1. Li3GeF7 (Cm): r²SCAN+SOC spin splitting ΔEVB 0.00 meV, spin-splitting energy ΔE (CB) 0.00 meV
2. cubic Sc4P3 (I-43d): r2SCAN lightness in the CIE L*a*b* color space 67, colour parameter a* 2, color parameter b* -1, CIELAB chroma C* 2
3. BaF3 (Pmmn): r2SCAN shortest F–F distance 1.93 angstrom, shortest Ba–F bond length 2.61 angstrom
4. orthorhombic VNiRuPt (Pmmm): r2SCAN ε2 at 0.5 eV excluding the intraband (Drude) term 50, ε2 at 0.75 eV excluding the intraband (Drude) term 39, ε2 at 1 eV excluding the intraband (Drude) term 40, ε2 at 1.25 eV excluding the intraband (Drude) term 45, ε2 at 1.5 eV excluding the intraband (Drude) term 52, ε2 at 2 eV excluding the intraband (Drude) term 49
5. tetragonal AgMg2GaTe4 (I-42m): r²SCAN+rVV10 average Bader volume of Ag 25.8 Å³, average Bader volume of Mg 7.6 Å³, average Bader volume of Ga 17.9 Å³, average Bader volume of Te 48.8 Å³
6. Ti2NiSb2 (P63/mmc): r2SCAN absolute local spin moment on Ti including SOC 0.47 Bohr magnetons
7. orthorhombic Mg3PdSn (Pmma): r2SCAN worst-axis resistivity scaling figure of merit ρ0 × λ 20.4 ×10⁻¹⁶ Ω m²
8. monoclinic AuSb2Se (C2/m): r2SCAN wavelength of the reflectance dip 470 nm, reflectance R(λ_dip) 76 %
9. orthorhombic CaYPdCu (Amm2): r2SCAN bare intraband plasma frequency ħω_p 4.17 eV, lowest bare plasma energy over all polarisations 3.37 eV, position of the lowest plasmon resonance 11.23 eV, Q_LSP (−ε′/ε″) at 633 nm 0.46, solar absorptance αs (opaque) 38 %, VLT (10 nm film) 36 %
10. monoclinic PtAg6Au5 (C2/m): r2SCAN intraband plasma frequency 7.03 eV, vF,rms 11.2 ×10⁵ m/s, figure of merit ρ0λ 11.5 ×10⁻¹⁶ Ω m², minimum plasma frequency 6.61 eV, plasma frequency along the direction where it is highest 7.70 eV, ρλ along the most favorable axis 9.77 ×10⁻¹⁶ Ω m²
11. Ba6BiP2I3 (C2/m): r²SCAN+rVV10 number of electrons in occupied 5p states per Ba atom 6.0, barium 5p band centre (filled states only, valence band top at zero) -13.48 eV, number of electrons in occupied 6s states per Bi atom 1.8, bismuth 6s band centre (filled states only, valence band top at zero) -9.16 eV, number of electrons in occupied 6p states per Bi atom 5.0, bismuth 6p band centre (filled states only, valence band top at zero) -0.65 eV
12. monoclinic Sm5Ru2 (C2/c), recoil-free γ-ray resonance absorption by ruthenium-99: r2SCAN Ru IS vs. Ru metal 0.22 mm/s, Ru quadrupole coupling constant 0.44 mm/s, EFG Vzz (Ru) 5.69 ×10²¹ V/m², (Vxx − Vyy)/Vzz at the Ru site 0.77
13. Na3Zn2PdO6 (C2/m): r2SCAN EFG Vzz (Zn) 2.33 ×10²¹ V/m², (Vxx − Vyy)/Vzz at the Zn site 0.01, Zn quadrupolar coupling constant CQ (absolute value) 6.88 MHz, highest zero-field quadrupole resonance frequency of the Zn nuclei 2.06 MHz
14. CsRb3Np2S6 (C2/m): r²SCAN+rVV10 shifted to the HSE06 gap theoretical energy difference ΔE (absorption onset minus band gap) 0.12 eV, direct absorption onset at α = 10 μm⁻¹ 3.47 eV, α_dir(589 nm) 0.00 per μm, theoretical maximum power conversion efficiency of a 0.5 μm thick solar cell from direct absorption 15.2 %
15. orthorhombic Fr2Pd3NpS6 (Fmmm): r²SCAN+rVV10 shortest Pd–S bond length 2.35 angstrom, shortest Np–S bond length 2.71 angstrom, shortest Fr–S bond length 3.43 angstrom
16. Mg5InSn2 (Immm): r2SCAN V/N 23.8 Å³/atom
17. orthorhombic Ca2IrO4 (Pbca), recoil-free γ-ray resonance absorption by iridium-193: r2SCAN Ir IS vs. Ir metal -1.06 mm/s
18. CoNiSi4 (R-3m): r2SCAN ε2 at 3 eV excluding the intraband (Drude) term 15, ε2 at 5 eV excluding the intraband (Drude) term 11
19. tetragonal EuOsIrSi2 (I-4m2): r2SCAN worst-axis resistivity scaling figure of merit ρ0 × λ 18.4 ×10⁻¹⁶ Ω m², spin polarization of the current -18 %
20. tetragonal RbPaSeS2 (P4/mmm): r²SCAN+rVV10 me* (∥ ab) 3.8 m_0, c-axis electron effective mass 5.8 m_0
21. tetragonal Ni3Rh4Si (I4/mmm): r2SCAN ε2 at 3 eV excluding the intraband (Drude) term 16, ε2 at 5 eV excluding the intraband (Drude) term 5.4
22. orthorhombic Ca2Pt5Ag5 (Pmmm): r2SCAN spectral reflectance R(λ) at 450 nm 56 %, spectral reflectance R(λ) at 550 nm 59 %, spectral reflectance R(λ) at 633 nm 61 %, spectral reflectance R(λ) at 650 nm 61 %
23. Ta6NbMo5 (Cmmm): r2SCAN lightness in the CIE L*a*b* color space 76, colour parameter a* 3, color parameter b* 0.00, CIELAB chroma C* 3
24. triclinic C17H14Cu2I2NP (P-1): r²SCAN+rVV10 elastic modulus c24 1.8 GPa, elastic modulus c25 0.4 GPa, elastic modulus c26 -1.6 GPa, elastic modulus c34 0.9 GPa, elastic modulus c35 -1.0 GPa, elastic modulus c36 2.1 GPa
25. monoclinic C5H5Cl2CuNO (P21/c): r²SCAN+rVV10 shifted to the HSE06 gap static index of refraction (electronic only) 1.80, optical dielectric constant 3.24, real part of the complex refractive index at 589 nm 1.86, double refraction at long wavelengths 0.209, birefringence at 589 nm 0.210, constringence 14
26. orthorhombic Ba2AgPaS5 (Cmc21): r²SCAN+rVV10 protactinium 5f band centre (filled states only, valence band top at zero) -1.84 eV, number of electrons in occupied 3p states per S atom 4.8, sulfur 3p band centre (filled states only, valence band top at zero) -2.36 eV
27. orthorhombic BaPt2Ge (Pnma): r2SCAN lightness in the CIE L*a*b* color space 78, colour parameter a* 1, color parameter b* 7, CIELAB chroma C* 7
28. monoclinic Sc5Hf (C2/m): r2SCAN intraband plasma frequency 2.03 eV, vF,rms 1.74 ×10⁵ m/s, figure of merit ρ0λ 22.9 ×10⁻¹⁶ Ω m², minimum plasma frequency 1.86 eV, plasma frequency along the direction where it is highest 2.17 eV, ρλ along the most favorable axis 20.5 ×10⁻¹⁶ Ω m²
29. monoclinic LaSbO4 (P21/c): r2SCAN B0 149 GPa
30. orthorhombic Tb3YN4 (Cmmm): r2SCAN formation energy -1.94 eV per atom
31. trigonal Ba6P3Br2Cl (P-3m1): r²SCAN+rVV10 EFG Vzz (Br) -1.56 ×10²¹ V/m², (Vxx − Vyy)/Vzz at the Br site 0.00, Br quadrupolar coupling constant CQ (absolute value) 11.7 MHz, highest zero-field quadrupole resonance frequency of the Br nuclei 5.83 MHz, EFG Vzz (Cl) -1.48 ×10²¹ V/m², (Vxx − Vyy)/Vzz at the Cl site 0.00
32. orthorhombic La4NiGe3 (Pmm2): r2SCAN average Bader volume of La 25.7 Å³, average Bader volume of Ni 23.2 Å³, average Bader volume of Ge 28.0 Å³